{"formula": "RbWF6", "sg": "No. 148", "xc": "r²SCAN", "remark": "doubtful: the cells may be in different spin or electronic states, so their differences needn't come from the stated change", "formation energy from the elements [eV per atom]": -2.90, "lab value": "RbWF6 (phase not stated): formation enthalpy -2236 kJ/mol (single crystal)"}
{"formula": "Au2Cu2SnBi", "sg": "No. 107", "xc": "MACE-MPA-0 (machine-learned potential)", "formation energy from the elements [eV per atom]": -0.04}
{"formula": "FeCo3Pt2", "sg": "No. 10", "xc": "optB86b-vdW", "remark": "doubtful: it includes the strain energy of another functional's geometry", "formation energy from the elements [eV per atom]": -0.04}
{"formula": "Rb2TiCl2Br4", "sg": "No. 12", "xc": "GGA-PBEsol", "formation energy from the elements [eV per atom]": -1.70}
{"formula": "RbMg4P2Bi", "sg": "No. 166", "xc": "r2SCAN+SOC", "remark": "doubtful: it includes the strain energy of another functional's geometry", "formation energy from the elements [eV per atom]": -0.62}
{"formula": "Rb3K3Te2SSe3", "sg": "No. 146", "xc": "GGA-PBEsol", "formation energy from the elements [eV per atom]": -0.88}
{"formula": "Nb2CSb MAX phase", "xc": "HSE", "formation energy from the elements [eV per atom]": -0.55}
{"formula": "BaLa2Ga3", "sg": "P4/mmm", "xc": "BLYP", "formation energy from the elements [eV per atom]": -0.48}
{"formula": "Sr2CaS3", "sg": "No. 164", "xc": "r²SCAN", "formation energy from the elements [eV per atom]": -2.45}
{"formula": "SrRh3Zn2", "sg": "P6/mmm", "xc": "GGA-PBEsol", "formation energy from the elements [eV per atom]": -0.31}
{"formula": "Hf2NiAl", "sg": "No. 25", "xc": "SCAN+rVV10", "formation energy from the elements [eV per atom]": -0.30}
{"formula": "TiZr2N", "sg": "Immm", "xc": "HSE", "formation energy from the elements [eV per atom]": -1.03}